DFT results

r2SCAN run on BaSbAs [P21/m], (010) surface, 6.4 Å film finished: work function = 3.4 eV
PBEsol run on Ru2Co3, (100) film, about 11 Å thick ({211} on the underlying cubic axes), with Cu for the outermost Ru (remark: doubtful) finished: calculated band gap = 0.0 eV
r2SCAN run on WReS₄ [P1̄, #2] (remark: doubtful: the gap is so narrow that the bands may be crossed or inverted) finished: calculated band gap = 0.1 eV
LDA run on Si₅C₃ [P3m1, #156] finished: density of states within about 0.4 eV of the Fermi energy = 0.209 states/eV per atom
r2SCAN+SOC run on Y₄AgSeS₂ [P2/m, #10], point defect Br_S (site 2 of 2), 1/8 substitution finished: density of states within about 0.4 eV of the Fermi energy = 0.512 states/eV per atom
HSE06 run on YRuCu [C2/m, #12], point defect Ti_Y, 1/12 substitution finished: density of states within about 0.4 eV of the Fermi energy = 0.460 states/eV per atom
optPBE-vdW run on Ni3Au4 [I4/mmm], Ga substituting for Au (13-fold site), 1 in 20 (remark: doubtful) finished: degree of spin polarisation around EF = -18.99 %
MACE-MPA-0 (machine-learned potential) run on AgAuIn2Te8 [P-1] finished: bulk elastic modulus = 28 GPa
PBEsol run on SnPb2Mg2Se2Te3 [Imm2] finished: V/N = 28 Å3/atom
r2SCAN run on hexagonal diterbium trioxide, (0001) slab, film thickness 11.5 Å (remark: doubtful: the cells may be in different spin or electronic states, so their differences needn't come from the stated change) finished: work function = 3.5 eV; vs observed: Tb2O3 (Ia-3): work function = 2.1 eV (apparent, from Richardson plot, thermionic emission)
evGW0@PBEsol run on Sr₃CoC₃N₃ [P6₃/m, #176] finished: calculated band gap = 2.4 eV
PBEsol run on ZrCoNiSn [F4̄3m, #216] finished: bulk elastic modulus = 172 GPa